DFT results

Within r²SCAN+rVV10, fcc Pt(111) deposited on β-YSF(0001), coincidence cell 2 is found to have a shortest interfacial contact distance of 2.30 Å and an interfacial dipole of 0.108 eV.
Within r²SCAN+rVV10, orthorhombic TiGe₂(010) deposited on rhombohedral Al₄C₃(0001) is found to have a shortest interfacial contact distance of 2.11 Å and an interfacial dipole of 0.995 eV.